Computed values

CoScTe (F-43m) by r2SCAN meta-GGA -> compression modulus 121 GPa
CeCrCoB6 (Imm2) by r2SCAN meta-GGA -> compression modulus 237 GPa
Mn<sub>3</sub>Cu<sub>2</sub>Be<sub>11</sub> (Pm-3m) by r2SCAN meta-GGA -> compression modulus 124 GPa
La<sub>3</sub>Ni<sub>2</sub>B<sub>2</sub>N<sub>3</sub> (I4/mmm) by r2SCAN meta-GGA -> compression modulus 153 GPa